DFT results

Task: estimate the RPBE//rev-vdW-DF2 result for an atomic N overlayer on Si-terminated PtSi(011), with axes b < a < c (simulation cell of 1.58 nm² in the surface plane) (remark: not checked against measurements; the surface itself rearranges; at best metastable in rev-vdW-DF2; lies above a mixture of thinner and denser layers in rev-vdW-DF2; may be far too high, as forms that rebuild the surface were set aside).
Answer: mean formation energy per adsorbate (2.5 per nm², against N2(g)) 0.84 eV, mean formation energy per adsorbate (5.1 per nm², against N2(g)) 0.96 eV, mean formation energy per adsorbate (6.3 per nm², against N2(g)) 0.97 eV and mean formation energy per adsorbate (7.6 per nm², against N2(g)) 1.01 eV

Task: estimate the RPBE//rev-vdW-DF2 result for O/ScSi(010) (adatom layer, Sc/Si-terminated surface, c < a < b) (simulation cell of 1.16 nm² in the surface plane) (remark: not checked against measurements; the program warned about an electronic state).
Answer: mean formation energy per adsorbate (0.9 per nm², against O2(g)) -3.67 eV

Task: estimate the optB88-vdW//rev-vdW-DF2 result for an adlayer of atomic N on W(110) (1.14 nm² cell) (remark: the surface itself rearranges; a forced packing, past saturation).
Answer: mean formation energy per adsorbate (16.7 per nm², against N2(g)) -0.92 eV

Q: What does rev-vdW-DF2 give for Cl adatom layer on NiSi(111) terminated by both Ni and Si atoms (simulation cell of 1.16 nm² in the surface plane) (remark: not checked against measurements; the surface itself rearranges)?
A: The mean formation energy per adsorbate (11.2 per nm², against Cl2(g)) is -1.54 eV.

Q: What does r²SCAN+rVV10//rev-vdW-DF2 give for an adsorbate layer of SiCl on NbSi2(10-12) with Si termination (simulation cell of 1.53 nm² in the surface plane) (remark: not checked against measurements; the surface itself rearranges; at best metastable in rev-vdW-DF2)?
A: The mean formation energy per adsorbate (11.1 per nm², against SiH4(g), HCl(g) and H2(g)) is -0.93 eV.

Q: What does optB88-vdW//rev-vdW-DF2 give for atomic I adsorbed on Ni-terminated δ-Ni2Si(100) (axes b < a < c) (simulation cell of 1.05 nm² in the surface plane) (remark: not checked against measurements; at best metastable in rev-vdW-DF2; a forced packing, past saturation)?
A: The mean formation energy per adsorbate (8.6 per nm², against I2(g)) is -1.01 eV.

Q: What does RPBE//rev-vdW-DF2 give for an adsorbate layer of CH3O on CoSi2(111) with Si termination (simulation cell of 1.12 nm² in the surface plane) (remark: not checked against measurements; the surface itself rearranges; the thin slab's top layer has slid)?
A: The mean formation energy per adsorbate (6.3 per nm², against CH4(g), H2O(g) and H2(g)) is 0.80 eV, the mean formation energy per adsorbate (8.1 per nm², against CH4(g), H2O(g) and H2(g)) is 0.86 eV, the mean formation energy per adsorbate (9.0 per nm², against CH4(g), H2O(g) and H2(g)) is 1.10 eV and the mean formation energy per adsorbate (9.9 per nm², against CH4(g), H2O(g) and H2(g)) is 1.25 eV.

Task: estimate the RPBE//rev-vdW-DF2 result for an adlayer of atomic P on Rh(111) (1.01 nm² cell).
Answer: mean formation energy per adsorbate (13.9 per nm², against PH3(g) and H2(g)) -0.75 eV and mean formation energy per adsorbate (15.9 per nm², against PH3(g) and H2(g)) -0.59 eV

Task: estimate the RPBE//rev-vdW-DF2 result for an adlayer of atomic Ti on Si/Ti-terminated C54-TiSi2(131) (axes a < b < c) (1.11 nm² cell) (remark: not checked against measurements; lies above a mixture of thinner and denser layers in rev-vdW-DF2; the program warned about an electronic state).
Answer: mean formation energy per adsorbate (10.9 per nm², against Ti(s)) 0.11 eV and mean formation energy per adsorbate (12.7 per nm², against Ti(s)) 0.10 eV

Task: estimate the optB88-vdW//rev-vdW-DF2 result for an adlayer of Cp on Si-terminated tetragonal MoSi2(112) (simulation cell of 1.65 nm² in the surface plane) (remark: not checked against measurements).
Answer: mean formation energy per adsorbate (4.2 per nm², against CH4(g) and H2(g)) 5.20 eV and mean formation energy per adsorbate (4.8 per nm², against CH4(g) and H2(g)) 5.36 eV

Q: What does RPBE//rev-vdW-DF2 give for an adlayer of SiH on Si-terminated TaSi2(10-12) (1.53 nm² cell) (remark: not checked against measurements; the surface itself rearranges)?
A: The mean formation energy per adsorbate (7.9 per nm², against SiH4(g) and H2(g)) is -0.20 eV and the mean formation energy per adsorbate (11.8 per nm², against SiH4(g) and H2(g)) is 0.04 eV.

Q: What does rev-vdW-DF2 give for CN adsorbed on Ru/Si-terminated CsCl-type RuSi(110) (simulation cell of 0.97 nm² in the surface plane) (remark: not checked against measurements; the surface itself rearranges; at best metastable in rev-vdW-DF2; a forced packing, past saturation)?
A: The mean formation energy per adsorbate (14.4 per nm², against CH4(g), NH3(g) and H2(g)) is 3.78 eV.